## Cd5Pb2Se7 in R3m
TASK results
computed minimum direct band gap: 2.021 eV

## rock-salt SrO in Fm-3m
optB88-vdW results
heat of formation: -3.25 eV per atom
measured: formation enthalpy = -141.1 kcal/mol, or -3.059 eV/atom (NaCl type)

## InHfZr2N4 in P2/m
SevenNet-l3i5 (machine-learned potential) results
heat of formation: -1.12 eV per atom

## BrCa4IN2 in R-3m
PBEsol results
electron effective mass m*: 0.54 mₑ

## Ag4Ba2BiSn3 in P-4m2
PBEsol results
computed bandgap: 0.00 eV

## In5SbSe9 in P31m
r2SCAN+D3(BJ) results
hole effective mass (harmonic mean over directions): 0.862 mₑ

## Se2TeZn in C2/m
rev-vdW-DF2 results
remark: doubtful
computed bandgap: 0.00 eV

## kyanite (Al2O5Si), (100)-plane biaxial strain: -1.2%
PET-OMat-S+D3(BJ) (machine-learned potential) results
strain energy per atom: 3.469 meV per atom
⟨σ_∥⟩ (tension positive): -5.065 GPa

## BaCaO6Ti2 in Pmm2, (100)-plane biaxial strain: -2.4%
HSE06 results
lattice constant a: 3.941 Å
unit cell dimension b: 5.437 Å
unit-cell parameter c: 5.496 Å
ρ: 5.204 g/cm³
average nearest-neighbor distance: 2.032 Å
shortest Ca–neighbor distance in the first coordination shell: 2.482 Å

## Au4AgGa in Cmmm
SG4 results
average volume per atom: 16.7 Å³ per atom

## Co2Cr2Nb3V in Cmmm
r2SCAN+rVV10 results
DOS within ~0.4 eV of E_F: 0.893 states/eV per atom
total energy with respect to the I4mm-ordered phase: -30.76 meV per atom

## Co5MgV4 in P4/mmm
WC results
total magnetic moment per atom: 0.66 μ_B/atom